1. SnS2 [C2/m], Bi dopant on a S site, 1-in-24 replacement: LDA M_tot per cell 1 μB, maximum local spin moment 0.808 μB
2. Rb3LaCl6 [R-3], S dopant on a Cl site, 1-in-18 replacement: r²SCAN M_tot per cell 1 μB, maximum local spin moment 0.785 μB
3. Ga4Al4TeSe7 [P3m1], Hg dopant on a Ga site (site 2 of 4), 1-in-16 replacement: rVV10 (remark: doubtful: the moment doesn't fit the electron count, so bands are partly filled on this k-mesh) M_tot per cell 0.715 μB, maximum local spin moment 0.044 μB
4. weberite Na2NiGaF7, Pb dopant on a Na site (site 1 of 2), 1-in-8 replacement: r²SCAN (remark: not the ground state) M_tot per cell 7 μB, maximum local spin moment 1.587 μB
5. KGdPdO3 [C2/m], neutral Gd vacancy, 36-atom cell: GGA-PBEsol (remark: doubtful: the run may have ended in a false, metastable or unconverged electronic or spin state) M_tot per cell 34.99 μB
6. CsPbInCl6 [P312], Sn dopant on an In site, doped with 16.7% tin: r²SCAN+rVV10 M_tot per cell 1 μB, maximum local spin moment 0.308 μB
7. Ba2MgB2O6 [R-3m], Cl dopant on an O site, 1-in-24 replacement: r²SCAN M_tot per cell 1 μB, maximum local spin moment 0.150 μB
8. Nb2WReSe8 [Pmm2], neutral Re antisite on the Nb site (site 2 of 2), periodic cell with 24 atoms: HSE12 M_tot per cell 0.877 μB, maximum local spin moment 0.228 μB